Calculated properties

Formula, Symmetry, System, Method, Remark, E_surf [J/m2]
Nb4BSi, P4/mcc, "(101) face, 3.8 Å film", HSE, doubtful: it includes the strain energy of another functional's geometry, 2.73
TaCo3, I4/mmm, "(100) face, 9.0 Å film", r²SCAN, doubtful, 2.38
HfZrN, P3m1, "(11-20) face, 8.1 Å film", r2SCAN+SOC, doubtful: it includes the strain energy of another functional's geometry, 2.20
Ca2Pt2Cd, Immm, "(010) surface, 5.8 Å film", PET-OMat-S (machine-learned potential), -, 0.93
Pt2Cu, I4/mmm, "(001) face, 22.3 Å film", GGA-PBEsol, -, 2.19
KPbBi, P6_3mc, "(10-10) face, 8.1 Å film", r²SCAN, -, 0.49
CoPd2, I4/mmm, "(001) face, 11.1 Å film", GGA-PBEsol, -, 1.77
CsLaTe2, R3m, "(11-20) surface, 7.0 Å film", GGA-PBEsol, -, 0.47
Sc4Pd5Ag, P4/mmm, "(110) face, 9.3 Å film", HSE, doubtful: it includes the strain energy of another functional's geometry, 1.19
layered LiRhO2, -, "(11-20) face, 9.1 Å film", rSCAN, doubtful: it includes the strain energy of another functional's geometry, 2.27
YNi4Sn6, I-42m, "(001) face, 4.6 Å film", r²SCAN, -, 0.91
LaAg2Sn, P6_3/mmc, "(10-10) face, 12.4 Å film", r²SCAN, -, 1.02